bismuth cluster (n = 2) on a bare InP(110) substrate, lowest form found, unreacted with the surface by r2SCAN+rVV10 (remark: this method missed its lab check) → binding energy per atom relative to isolated adatoms (positive = bound) 0.26 eV, detachment energy of one atom to an isolated adatom 0.52 eV, E_b = (E_slab + n E_atom − E_cluster/slab)/n 2.12 eV
ferroelectric orthorhombic HfO2, defect pair of Sr substituting for Hf and the H interstitial, charge 0, spin 1/2, about C1 symmetry, nucleus: Hf with 7 O at 2.01 to 2.32 Å, 2.09 Å from the atom with the most spin by HSE06 hybrid DFT (remark: this charge is never the stable one; the electron may be partly the host's own; the isotropic part lacks core polarization) → A_iso(¹⁷⁷Hf) -24.6 MHz, ¹⁷⁷Hf anisotropic hyperfine parameter b (A∥ = a + 2b) -0.95 MHz
gas-phase abstraction Rh(EtCp)(chd) + CH3 → Rh(cyclo[CH2CHCHCHCHCH])(EtCp) + CH4, chd: 1,3-cyclohexadiene by r2SCAN-D4//ωB97X-D3(BJ) (remark: the same calculation in ωB97M-V missed its lab check on activation energies) → activation enthalpy ΔH‡ at 298 K for the doublet pathway from isolated reactants 11.4 kJ mol⁻¹
reaction Ti(CH3)2Cp2(g) + SiH3N(CH3)2(g) → TiSi(s) + 16/7 CpH(g) + HN(CH3)2(g) + H2(g) + 4/7 CH4(g) by optB88-vdW//rev-vdW-DF2 (remark: this method missed its lab check, putting depositions too far uphill) → electronic reaction energy ΔE_r 1.09 eV, reaction free energy at 200 °C with each gas at 1 bar -0.80 eV, reaction free energy at 300 °C with each gas at 1 bar -1.17 eV, reaction free energy at 400 °C with each gas at 1 bar -1.54 eV
interstitial H near the interface of pseudomorphic Si on Si0.75Ge0.25(001), 4.1 Å into the Si from interface 1, bonded to 2 Si at charge +1, bonded to 1 Si at charge -1 by HSE06 hybrid DFT (remark: one site in one model; a metastable level; this method missed its lab check) → 0/-1 CTL with respect to the VBM of Si 0.64 eV, E_CBM(Si) − ε(0/-1) 0.34 eV
elementary step SiH3Cl* → SiH2Cl* + H* on CoSi(100) (Co/Si termination, Cl precoverage 8.5 nm⁻²), 1.17 nm² cell by r2SCAN+rVV10//rev-vdW-DF2 (remark: the same calculation in rev-vdW-DF2 missed its lab check on clean surfaces' barriers; the surface itself rearranges; an adsorbed state may be short-lived; the slab's lower magnetic state isn't used) → forward activation barrier from the adsorbed reactant 0.71 eV
clean (001) facet of m-ZrO2, etch step PF3(g) → F (on 2 Zr) + PF2 (on 1 O and 1 Zr), with the surface's Zr-O parted (PF3 breaking its P-F bond), 1.07 nm² cell by transition-state theory on r2SCAN+rVV10 (remark: not checked against measurements; the surface is metastable, as it has a lower form) → log10 k_ads→TS (s⁻¹) at 25 °C, adsorbed state as reactant 11.5, log10 k_ads→TS (s⁻¹) at 250 °C, adsorbed state as reactant 11.8, log10 k_ads→TS (s⁻¹) at 600 °C, adsorbed state as reactant 12.0
ionization equilibrium [Cd(CH2N5)(H2O)5]⁺ ⇌ H⁺ + [Cd(CH2N5)(OH)(H2O)4] in aqueous media, ligand, in any protonation state: 5-aminotetrazolate by ωB97M-V/C-PCM//B3LYP-D4 with no outer waters and a literature proton hydration energy (remark: the same calculation in ωB97M-V/SMD missed its lab check) → acidity constant pK_a at 25 °C 7.4